Relaxed structures from a DFT study of N on O's site near the interface of amorphous HfO2 on amorphous InGa3Zn2O8

They can include metastable forms and reference structures, such as a clean host or a free molecule. Learned potentials proposed many of the starting structures, and made any amorphous part.

A periodic cell (Ga30Hf40In10NO159Zn20, charge +3), relaxed in r2SCAN:
260
Lattice="11 0 0 0 11 0 0 0 25.96" pbc="T T T"
O 6.365 8.362 0
O 0.653 1.341 0.349
Ga 0.865 4.865 0.259
Ga 1.848 9.35 0.56
O 4.306 0 0.675
O 4.53 5.762 0.697
O 0.661 7.965 0.766
O 3.504 8.472 0.908
Zn 4.781 1.899 1.029
O 10.267 5.837 0.973
In 9.737 2.459 1.102
O 7.675 9.977 1.36
O 1.85 5.516 1.733
O 7.197 5.889 1.719
Zn 7.28 0.868 1.763
Zn 7.1 7.986 1.827
In 9.78 9.855 1.862
O 1.027 10.357 1.914
Ga 1.409 1.302 2.118
Ga 4.527 9.783 2.119
O 3.165 2.034 2.194
O 6.239 2.616 2.162
Zn 5.783 4.572 2.162
Ga 0.516 6.792 2.301
O 9.093 7.811 2.313
O 0.601 3.05 2.369
O 9.351 0.882 2.477
Ga 8.909 5.59 2.541
In 3.481 6.793 2.471
O 8.884 3.716 2.567
Zn 2.67 3.849 2.724
O 5.255 8.083 2.877
O 5.767 0.064 3.026
O 1.707 7.881 3.18
O 4.274 4.928 3.378
O 3.34 10.167 3.473
O 10.595 5.8 3.581
Zn 4.04 1.008 3.723
Zn 7.586 2.821 3.667
Ga 1.499 9.688 3.732
Ga 0.212 4.08 3.892
O 1.188 0.759 4.045
O 10.325 9.654 4.007
O 8.158 6.068 4.274
In 10.101 0.819 4.499
In 9.091 7.944 4.486
Ga 6.759 10.641 4.495
O 1.94 4.287 4.582
Ga 5.486 7.867 4.735
O 7.132 8.878 4.696
O 8.013 1.01 4.905
O 3.498 6.93 4.862
O 10.266 2.974 5.017
O 6.582 3.558 5.09
Ga 3.501 5.087 5.18
O 3.688 1.908 5.324
Ga 7.215 5.182 5.535
O 1.67 9.384 5.615
O 5.891 6.416 5.75
O 5.92 0.202 6.041
In 1.925 1.135 6.047
Ga 2.803 8.068 6.108
Zn 5.042 2.913 6.173
O 4.621 8.666 6.39
O 10.85 0.293 6.51
O 9.742 7.885 6.462
Ga 7.469 1.167 6.745
Zn 0.036 9.283 6.669
Ga 10.479 3.398 6.783
O 4.093 4.556 6.873
Ga 4.803 10.342 7.165
O 1.037 2.567 7.331
O 10.542 5.137 7.295
O 7.929 5.173 7.262
O 9.078 2.316 7.5
Zn 5.677 7.161 7.478
O 3.104 10.966 7.49
O 6.285 2.334 7.573
Ga 9.11 6.591 7.616
O 2.113 7.435 7.699
O 8.347 10.763 7.686
Ga 9.963 0.653 8.111
Zn 0.94 5.923 8.222
O 7.421 7.6 8.252
In 7.709 3.596 8.645
O 0.418 9.762 8.643
Ga 7.582 9.377 8.711
O 5.852 10.208 8.701
Ga 4.186 4.634 8.808
Ga 2.207 10.275 8.95
Zn 1.759 2.588 9.032
O 4.609 6.621 9.02
Zn 5.383 1.689 9.227
O 3.746 2.845 9.16
O 10.181 6.9 9.201
Ga 2.877 7.372 9.435
O 2.405 5.427 9.523
O 6.028 4.522 9.732
O 3.461 9.156 9.761
O 10.002 1.02 9.916
O 1.939 0.726 10.001
O 7.185 1.953 9.99
Ga 10.656 8.673 9.984
O 8.853 9.325 10.08
O 8.83 4.184 10.409
In 6.296 6.553 10.396
O 1.335 7.772 10.519
Ga 5.026 9.934 10.477
Ga 9.558 5.869 10.677
O 4.799 0.692 10.798
Ga 8.412 0.899 10.842
O 1.163 3.124 10.781
O 6.271 8.661 10.808
Zn 0.472 0.318 11.131
In 3.199 1.918 11.316
Ga 1.904 4.817 11.292
O 8.188 6.879 11.259
Zn 7.069 3.48 11.437
O 0.036 5.33 11.607
O 3.545 3.93 11.669
Ga 7.894 8.767 11.772
O 10.962 9.504 11.793
In 10.283 3.158 11.945
O 8.015 10.671 12.16
O 8.344 2.17 12.296
O 5.542 6.194 12.317
Ga 1.169 8.004 12.364
O 10.747 1.16 12.695
O 2.194 6.093 12.744
Ga 4.708 4.656 12.793
O 2.506 0.914 12.976
O 5.094 9.923 13.036
O 6.022 3.332 13.142
Zn 9.838 10.466 13.278
O 1.082 3.512 13.472
O 10.827 7.409 13.488
Zn 3.257 10.226 13.504
O 9.549 4.412 13.571
O 7.884 8.244 13.566
O 2.496 8.461 13.551
Hf 7.208 1.206 13.719
N 5.673 10.901 13.746
Hf 0.354 5.453 13.775
Zn 6.502 6.918 13.854
Hf 1.116 1.693 14.219
O 4.369 5.096 14.573
Hf 3.267 6.919 14.647
Zn 9.24 7.477 14.687
O 8.44 10.963 14.749
O 5.105 7.75 15.013
O 0.152 10.82 15.127
O 10.281 2.295 15.24
O 7.576 2.571 15.271
Hf 5.789 3.752 15.317
O 7.241 5.354 15.299
O 1.729 5.733 15.308
O 5.596 10.648 15.259
O 2.831 10.416 15.386
O 4.693 2.195 15.531
Hf 9.132 4.011 15.518
O 10.147 5.879 15.54
O 2.116 1.968 15.954
Hf 9.533 0.756 16.165
O 7.896 7.755 16.311
Hf 6.101 8.931 16.374
Hf 1.282 9.665 16.431
Hf 4.02 0.617 16.509
O 2.55 7.829 16.58
O 10.802 8.108 16.696
O 0.039 4.029 16.982
Hf 0.67 6.23 16.968
Hf 7.115 5.976 17.306
O 5.774 4.271 17.382
O 8.533 4.491 17.435
Hf 1.788 3.106 17.506
O 5.501 7.29 17.642
O 4.674 9.713 17.565
O 10.315 10.434 17.59
O 5.793 1.073 17.762
O 2.229 10.658 17.84
O 9.267 1.83 17.913
Hf 9.105 8.58 17.877
O 7.48 9.856 17.858
O 2.199 5.054 18.026
O 3.448 2.043 18.215
Hf 3.686 8.055 18.416
O 0.747 1.97 18.75
Hf 5.342 2.793 18.743
O 8.211 6.949 18.733
Hf 9.949 3.706 18.776
O 10.716 5.865 18.805
O 1.664 7.728 19.058
Hf 10.17 0.589 19.31
Hf 6.584 0.107 19.394
Hf 2.786 0.527 19.609
O 10.099 8.505 19.619
O 7.006 2.202 19.806
O 3.829 6.463 19.759
Hf 1.712 5.79 19.923
O 8.65 4.587 20.017
O 3.44 9.525 20.027
O 4.738 1.015 20.172
O 8.484 10.878 20.198
O 0.627 4.077 20.261
O 0.866 10.859 20.263
O 4.61 3.652 20.421
Hf 9.432 6.47 20.416
O 9.779 2.24 20.549
Hf 0.869 8.837 20.657
O 6.24 9.826 21
O 2.43 1.916 21.13
O 0.344 6.851 21.301
Hf 7.736 3.324 21.384
Hf 4.573 5.439 21.431
O 8.152 7.709 21.376
Hf 0.554 2.499 21.537
O 6.596 4.993 21.8
O 2.519 5.563 21.783
Hf 4.415 9.121 21.886
Hf 8.197 9.655 21.899
O 10.339 9.55 22.006
Hf 4.303 2.103 22.072
O 5.321 7.269 22.067
O 2.329 8.447 22.115
O 9.067 5.503 22.334
O 4.178 0.038 22.521
O 6.29 2.23 22.532
Hf 7.267 6.671 22.924
O 4.204 4.032 22.968
O 8.716 2.838 23.08
O 0.478 3.592 23.148
Hf 1.611 6.797 23.146
O 0.476 1.014 23.198
O 7.31 8.698 23.539
O 8.735 10.794 23.56
Hf 10.741 10.239 23.838
Hf 9.624 4.465 23.99
O 0.312 8.243 23.982
O 4.327 8.985 24.018
O 3.203 1.769 24.064
O 5.844 5.974 24.437
O 3.152 6.409 24.365
Hf 7.136 2.214 24.478
O 0.327 5.832 24.559
O 8.589 6.434 24.633
Hf 3.93 10.91 24.591
O 6.083 0.32 24.668
Hf 1.284 2.243 24.663
Hf 4.15 4.507 24.911
O 1.921 10.291 24.944
O 8.043 3.913 25.211
Hf 7.522 9.998 25.199
Hf 4.686 7.498 25.347
O 5.426 3.012 25.432
Hf 10.201 7.401 25.448
O 10.694 3.512 25.546
O 2.334 3.87 25.521
O 9.646 9.443 25.583
Zn 7.201 5.523 25.824
O 8.217 1.238 25.914

A periodic cell (Ga30Hf40In10NO159Zn20, charge +5), relaxed in HSE06:
260
Lattice="11 0 0 0 11 0 0 0 25.96" pbc="T T T"
O 6.358 8.369 0.001
Ga 0.845 4.872 0.27
O 0.636 1.34 0.353
Ga 1.836 9.348 0.574
O 4.303 0.002 0.675
O 4.509 5.784 0.693
O 0.66 7.956 0.76
O 3.497 8.484 0.911
Zn 4.771 1.906 1.04
O 10.252 5.845 0.97
In 9.731 2.457 1.111
O 7.68 9.978 1.355
O 1.837 5.517 1.736
O 7.195 5.888 1.724
Zn 7.275 0.866 1.757
Zn 7.096 7.987 1.827
In 9.771 9.861 1.874
O 1.009 10.355 1.92
Ga 1.401 1.301 2.115
Ga 4.516 9.786 2.12
O 3.151 2.035 2.19
O 6.24 2.613 2.174
Zn 5.794 4.569 2.197
Ga 0.515 6.799 2.303
O 9.095 7.826 2.317
O 0.595 3.044 2.365
O 9.351 0.883 2.475
Ga 8.911 5.595 2.541
In 3.473 6.792 2.469
O 8.891 3.723 2.564
Zn 2.656 3.848 2.721
O 5.238 8.084 2.876
O 5.763 0.059 3.018
O 1.715 7.887 3.164
O 4.259 4.928 3.371
O 3.333 10.179 3.467
O 10.597 5.8 3.57
Zn 4.035 1.015 3.71
Zn 7.597 2.822 3.667
Ga 1.507 9.69 3.727
Ga 0.204 4.083 3.872
O 1.188 0.763 4.044
O 10.306 9.664 4.018
O 8.17 6.085 4.272
In 10.108 0.824 4.481
In 9.069 7.964 4.48
Ga 6.761 10.649 4.478
O 1.927 4.27 4.589
Ga 5.481 7.868 4.723
O 7.119 8.889 4.691
O 8.021 1.014 4.888
O 3.494 6.911 4.855
O 10.277 2.977 5.011
O 6.606 3.574 5.096
Ga 3.482 5.078 5.168
O 3.704 1.921 5.316
Ga 7.219 5.205 5.525
O 1.662 9.357 5.601
O 5.9 6.436 5.751
O 5.933 0.219 6.025
In 1.928 1.2 6.013
Ga 2.794 8.05 6.082
Zn 5.062 2.929 6.158
O 4.605 8.669 6.358
O 10.874 0.319 6.489
O 9.703 7.917 6.464
Zn 0.02 9.307 6.619
Ga 7.474 1.194 6.707
Ga 10.486 3.422 6.762
O 4.092 4.56 6.867
Ga 4.791 10.348 7.1
O 7.948 5.188 7.245
O 1.024 2.573 7.337
O 10.547 5.145 7.312
O 3.112 0.002 7.453
O 9.084 2.347 7.487
Zn 5.686 7.188 7.471
O 6.304 2.339 7.574
Ga 9.134 6.59 7.6
O 8.377 10.802 7.642
O 2.131 7.401 7.676
Ga 9.984 0.706 8.063
Zn 0.967 5.918 8.204
O 7.431 7.596 8.271
In 7.724 3.621 8.609
Ga 7.665 9.379 8.588
O 0.414 9.771 8.624
O 5.898 10.118 8.613
Ga 4.211 4.655 8.785
Ga 2.193 10.297 8.884
Zn 1.795 2.61 9.012
O 4.631 6.636 9.033
Zn 5.399 1.73 9.232
O 3.77 2.868 9.179
O 10.186 6.932 9.198
Ga 2.881 7.372 9.404
O 2.438 5.428 9.536
O 6.058 4.546 9.706
O 3.446 9.16 9.658
O 10.001 1.029 9.878
O 1.952 0.724 9.983
O 7.19 1.994 10.007
Ga 10.649 8.69 9.953
O 8.815 9.372 10.062
Ga 5.04 9.888 10.282
O 8.854 4.223 10.386
In 6.304 6.569 10.405
O 1.351 7.789 10.505
O 4.808 0.619 10.749
Ga 9.583 5.9 10.666
Ga 8.41 0.886 10.773
O 1.186 3.139 10.768
O 6.14 8.638 10.997
Zn 0.455 0.336 11.075
O 8.208 6.927 11.222
In 3.225 1.877 11.27
Ga 1.959 4.806 11.296
Zn 7.121 3.56 11.366
O 0.075 5.368 11.604
O 3.567 3.866 11.704
Ga 7.877 8.781 11.747
O 10.95 9.517 11.761
In 10.361 3.196 11.919
O 7.971 10.723 12.136
O 8.466 2.213 12.237
O 5.74 5.985 12.341
Ga 1.184 8.038 12.323
O 10.828 1.174 12.69
Ga 4.768 4.538 12.808
O 2.263 6.058 12.769
O 2.59 0.953 13.005
O 6.062 3.153 13.11
O 5.11 10.14 13.181
Zn 9.827 10.527 13.21
O 2.606 8.436 13.436
O 1.115 3.535 13.461
O 10.922 7.45 13.519
Hf 7.328 1.44 13.641
O 9.597 4.417 13.568
O 7.912 8.252 13.558
Zn 3.052 10.233 13.575
Hf 0.385 5.475 13.762
Zn 6.599 6.821 13.889
N 5.815 10.733 13.951
Hf 1.15 1.741 14.227
O 4.396 4.983 14.577
Hf 3.278 6.849 14.594
O 8.469 0.099 14.661
Zn 9.298 7.534 14.686
O 5.116 7.679 14.975
O 7.651 2.614 15.24
O 5.736 10.46 15.178
O 0.207 10.852 15.166
O 10.345 2.319 15.252
O 7.218 5.292 15.317
O 1.748 5.724 15.317
O 4.858 1.977 15.404
Hf 5.789 3.691 15.402
Hf 9.211 4.052 15.533
O 10.172 5.912 15.52
O 2.874 10.4 15.456
O 2.218 2.029 15.948
Hf 9.569 0.774 16.151
O 7.866 7.674 16.352
Hf 6.037 8.745 16.504
Hf 1.26 9.661 16.488
Hf 3.947 0.673 16.622
O 2.486 7.825 16.586
O 10.759 8.122 16.701
O 0.036 4.06 16.968
Hf 0.687 6.261 16.984
O 5.755 4.188 17.397
O 8.544 4.471 17.427
Hf 7.132 5.902 17.35
Hf 1.771 3.138 17.516
O 4.596 9.667 17.527
O 10.259 10.421 17.587
O 5.455 7.209 17.671
O 5.717 1.032 17.794
O 9.252 1.826 17.886
Hf 9.067 8.558 17.91
O 7.395 9.777 17.885
O 2.194 10.712 17.863
O 2.181 5.068 18.045
O 3.417 2.048 18.239
Hf 3.609 8.039 18.476
O 0.694 2 18.708
Hf 9.963 3.696 18.797
O 10.697 5.859 18.806
O 8.171 6.92 18.761
Hf 5.319 2.759 18.851
O 1.617 7.737 19.062
Hf 10.144 0.598 19.306
Hf 6.566 0.08 19.433
O 10.058 8.477 19.63
Hf 2.764 0.513 19.667
O 6.993 2.182 19.837
O 3.774 6.47 19.79
O 8.622 4.56 19.992
Hf 1.666 5.787 19.959
O 3.448 9.53 20.021
O 4.719 1.033 20.197
O 8.471 10.847 20.179
O 0.836 10.85 20.248
O 0.604 4.063 20.264
Hf 9.396 6.441 20.433
O 9.776 2.227 20.544
O 4.557 3.666 20.452
Hf 0.794 8.832 20.702
O 6.226 9.833 21.025
O 2.399 1.913 21.144
O 0.306 6.84 21.313
Hf 7.716 3.357 21.424
O 8.154 7.698 21.402
Hf 4.533 5.448 21.476
Hf 0.524 2.486 21.576
O 6.552 5.009 21.789
O 2.474 5.559 21.805
Hf 4.388 9.12 21.919
Hf 8.187 9.646 21.924
O 10.325 9.557 22.021
Hf 4.271 2.115 22.124
O 5.294 7.276 22.079
O 2.306 8.441 22.095
O 9.002 5.437 22.315
O 4.14 0.041 22.525
O 6.261 2.264 22.548
Hf 7.237 6.67 22.937
O 4.175 4.044 22.993
O 8.695 2.831 23.093
O 0.462 1.02 23.212
O 0.453 3.592 23.164
Hf 1.597 6.801 23.175
O 7.297 8.696 23.543
O 8.733 10.778 23.572
Hf 10.738 10.24 23.872
Hf 9.604 4.465 24.01
O 0.299 8.247 23.985
O 4.303 8.993 24.024
O 3.186 1.772 24.072
O 5.83 5.982 24.444
O 3.147 6.422 24.366
Hf 7.111 2.222 24.496
O 0.309 5.834 24.562
O 8.592 6.428 24.612
Hf 3.913 10.912 24.607
O 6.072 0.324 24.665
Hf 1.267 2.256 24.684
Hf 4.133 4.524 24.94
O 1.904 10.291 24.959
O 8.024 3.92 25.209
Hf 7.514 10.005 25.207
O 5.403 3.024 25.444
Hf 4.677 7.509 25.363
O 2.313 3.879 25.527
Hf 10.19 7.403 25.459
O 10.677 3.515 25.56
O 9.645 9.443 25.592
Zn 7.197 5.532 25.828
O 8.203 1.248 25.917

A periodic cell (Ga30Hf40In10NO159Zn20, charge +4, net moment 1 μB), relaxed in HSE06:
260
Lattice="11 0 0 0 11 0 0 0 25.96" pbc="T T T"
O 6.363 8.368 0
Ga 0.854 4.877 0.255
O 0.645 1.345 0.354
Ga 1.841 9.35 0.57
O 4.31 0.002 0.673
O 4.518 5.781 0.691
O 0.661 7.962 0.761
O 3.501 8.482 0.907
Zn 4.773 1.906 1.036
O 10.259 5.85 0.968
In 9.74 2.458 1.11
O 7.684 9.98 1.352
O 1.841 5.517 1.727
O 7.198 5.887 1.722
Zn 7.28 0.868 1.753
Zn 7.099 7.987 1.825
In 9.773 9.859 1.871
O 1.013 10.355 1.919
Ga 1.403 1.298 2.119
Ga 4.52 9.787 2.118
O 3.154 2.034 2.192
O 6.242 2.614 2.168
Zn 5.788 4.572 2.183
Ga 0.517 6.794 2.297
O 9.092 7.824 2.321
O 0.597 3.039 2.374
O 9.355 0.883 2.477
Ga 8.912 5.594 2.542
In 3.476 6.793 2.462
O 8.893 3.722 2.562
Zn 2.655 3.849 2.717
O 5.24 8.085 2.876
O 5.764 0.059 3.021
O 1.716 7.883 3.16
O 4.258 4.932 3.366
O 3.332 10.176 3.462
O 10.599 5.796 3.567
Zn 4.032 1.011 3.715
Zn 7.595 2.824 3.665
Ga 1.505 9.685 3.728
Ga 0.205 4.079 3.879
O 10.307 9.662 4.012
O 1.188 0.757 4.05
O 8.174 6.079 4.276
In 10.106 0.818 4.489
In 9.071 7.961 4.484
Ga 6.759 10.648 4.484
O 1.93 4.276 4.582
Ga 5.479 7.868 4.725
O 7.12 8.887 4.688
O 8.019 1.011 4.894
O 3.495 6.917 4.856
O 10.276 2.972 5.015
O 6.595 3.576 5.086
Ga 3.484 5.083 5.165
O 3.699 1.911 5.324
Ga 7.219 5.2 5.529
O 1.659 9.352 5.6
O 5.901 6.434 5.749
O 5.928 0.211 6.031
In 1.926 1.183 6.028
Ga 2.795 8.05 6.092
Zn 5.056 2.927 6.161
O 4.607 8.668 6.361
O 10.866 0.309 6.499
O 9.718 7.901 6.458
Zn 0.026 9.296 6.64
Ga 7.471 1.184 6.719
Ga 10.481 3.413 6.771
O 4.092 4.563 6.859
Ga 4.793 10.342 7.12
O 7.947 5.175 7.248
O 1.024 2.568 7.337
O 10.548 5.14 7.306
O 9.08 2.338 7.494
Zn 5.684 7.182 7.473
O 3.106 10.982 7.46
O 6.3 2.337 7.571
Ga 9.127 6.586 7.604
O 8.367 10.788 7.647
O 2.127 7.405 7.683
Ga 9.971 0.691 8.077
Zn 0.95 5.923 8.225
O 7.436 7.595 8.246
In 7.716 3.613 8.626
Ga 7.649 9.372 8.614
O 0.416 9.755 8.63
O 5.887 10.119 8.631
Ga 4.199 4.653 8.785
Ga 2.193 10.288 8.904
Zn 1.781 2.603 9.023
O 4.621 6.632 9.026
Zn 5.385 1.742 9.234
O 3.754 2.87 9.162
O 10.183 6.912 9.201
Ga 2.876 7.37 9.416
O 2.428 5.426 9.537
O 6.041 4.54 9.699
O 3.446 9.157 9.684
O 9.989 1.013 9.888
O 1.935 0.723 9.983
O 7.182 1.985 10.005
Ga 10.646 8.678 9.965
O 8.822 9.343 10.062
Ga 5.036 9.898 10.326
O 8.837 4.207 10.398
In 6.293 6.554 10.406
O 1.345 7.779 10.513
O 4.786 0.636 10.733
Ga 9.57 5.884 10.677
Ga 8.405 0.898 10.807
O 1.168 3.13 10.775
O 6.167 8.63 10.942
Zn 0.452 0.325 11.096
O 8.194 6.91 11.221
In 3.203 1.87 11.292
Ga 1.941 4.798 11.298
Zn 7.113 3.531 11.404
O 0.059 5.349 11.607
O 3.556 3.861 11.697
Ga 7.868 8.777 11.754
O 10.947 9.505 11.767
In 10.334 3.178 11.95
O 7.988 10.7 12.143
O 8.416 2.195 12.263
O 5.682 6.024 12.332
Ga 1.177 8.037 12.339
O 10.784 1.163 12.691
Ga 4.742 4.555 12.808
O 2.245 6.046 12.764
O 2.535 0.914 12.983
O 6.049 3.198 13.135
O 5.112 10.111 13.157
Zn 9.815 10.506 13.236
O 1.09 3.507 13.47
O 10.904 7.43 13.515
O 2.584 8.432 13.457
O 9.579 4.419 13.574
O 7.912 8.235 13.552
Zn 3.198 10.216 13.558
Hf 7.276 1.367 13.69
Hf 0.384 5.458 13.767
Zn 6.562 6.853 13.871
N 5.759 10.846 13.957
Hf 1.133 1.695 14.227
O 4.39 5.024 14.573
Hf 3.275 6.873 14.607
O 8.442 0.062 14.702
Zn 9.283 7.506 14.684
O 5.113 7.696 14.985
O 0.157 10.837 15.155
O 10.315 2.31 15.252
O 7.623 2.601 15.261
O 7.236 5.321 15.316
O 1.747 5.723 15.315
O 5.567 10.56 15.286
Hf 5.789 3.73 15.385
O 2.805 10.414 15.422
O 4.779 2.094 15.474
Hf 9.187 4.043 15.535
O 10.173 5.898 15.527
O 2.172 2.001 15.945
Hf 9.546 0.774 16.163
O 7.878 7.716 16.337
Hf 6.062 8.835 16.439
Hf 1.254 9.665 16.473
Hf 3.991 0.623 16.558
O 2.503 7.825 16.582
O 10.77 8.114 16.707
O 0.04 4.05 16.975
Hf 0.686 6.249 16.977
Hf 7.126 5.944 17.334
O 5.768 4.229 17.4
O 8.543 4.488 17.434
Hf 1.783 3.119 17.504
O 5.476 7.25 17.649
O 4.62 9.676 17.55
O 10.276 10.429 17.593
O 5.751 1.045 17.792
O 9.26 1.833 17.904
Hf 9.079 8.57 17.901
O 7.427 9.812 17.876
O 2.209 10.687 17.856
O 2.188 5.058 18.038
O 3.432 2.041 18.223
Hf 3.644 8.041 18.444
O 0.715 1.995 18.725
Hf 5.325 2.767 18.805
Hf 9.966 3.704 18.791
O 10.712 5.861 18.809
O 8.191 6.934 18.753
O 1.641 7.731 19.064
Hf 10.159 0.601 19.31
Hf 6.578 0.093 19.42
Hf 2.778 0.517 19.637
O 10.078 8.486 19.628
O 6.997 2.191 19.828
O 3.8 6.461 19.774
Hf 1.688 5.788 19.943
O 8.642 4.571 20.008
O 3.45 9.527 20.025
O 4.728 1.028 20.188
O 0.852 10.855 20.25
O 8.482 10.858 20.187
O 0.615 4.071 20.271
O 4.584 3.658 20.442
Hf 9.416 6.454 20.427
O 9.784 2.232 20.55
Hf 0.828 8.835 20.681
O 6.238 9.834 21.02
O 2.414 1.911 21.137
O 0.328 6.847 21.309
Hf 7.721 3.346 21.406
O 8.157 7.704 21.392
Hf 4.552 5.446 21.454
Hf 0.542 2.493 21.561
O 6.572 5.008 21.791
O 2.497 5.567 21.795
Hf 4.404 9.125 21.902
Hf 8.198 9.65 21.913
O 10.338 9.558 22.015
Hf 4.286 2.111 22.1
O 5.306 7.276 22.071
O 2.318 8.447 22.102
O 9.029 5.471 22.326
O 4.16 0.043 22.526
O 6.273 2.256 22.546
Hf 7.251 6.674 22.929
O 4.187 4.042 22.98
O 8.7 2.84 23.085
O 0.471 1.02 23.211
O 0.462 3.589 23.162
Hf 1.607 6.807 23.159
O 7.307 8.699 23.541
O 8.74 10.781 23.568
Hf 10.744 10.242 23.857
Hf 9.614 4.466 24
O 0.31 8.249 23.984
O 4.315 8.994 24.02
O 3.193 1.771 24.07
O 5.837 5.984 24.44
O 3.151 6.42 24.365
Hf 7.12 2.226 24.49
O 0.318 5.837 24.556
O 8.594 6.435 24.619
Hf 3.923 10.913 24.6
O 6.082 0.326 24.669
Hf 1.276 2.254 24.678
Hf 4.141 4.523 24.922
O 1.915 10.293 24.958
O 8.031 3.924 25.202
Hf 7.522 10.003 25.201
O 5.411 3.026 25.44
Hf 4.682 7.509 25.354
O 2.323 3.881 25.519
Hf 10.198 7.405 25.45
O 10.685 3.519 25.558
O 9.65 9.444 25.589
Zn 7.204 5.536 25.824
O 8.213 1.255 25.916
